DFT results

| Crystal | Space group | Functional | States at the Fermi level per eV per atom of its element (Ce 5d) | States at the Fermi level per eV per atom of its element (Ce 4f) | States at the Fermi level per eV per atom of its element (Tc 4d) | States at the Fermi level per eV per atom of its element (Si 3p) | States at the Fermi level per eV per atom of its element (C 2p) |
|---|---|---|---|---|---|---|---|
| monoclinic Ce2Tc2Si2C | C2/m | r2SCAN meta-GGA | 0.51 | 1.21 | 0.62 | 0.16 | 0.069 |